crystal & symmetry & method & remark & formation energy [eV per atom] \\
\hline
Rb$_3$TlTa$_2$S$_2$Br$_{10}$ & Pmm2 & vdW-DF3-opt2 & doubtful: it includes the strain energy of another functional's geometry & -1.47 \\
Sr$_2$Ag & C2/m & PBEsol & - & -0.19 \\
RaCoN3 & C2/m & r2SCAN & - & -0.35 \\
palladium phosphide sulfide & P2$_1$3 & HSE06 & doubtful: it includes the strain energy of another functional's geometry & -0.40 \\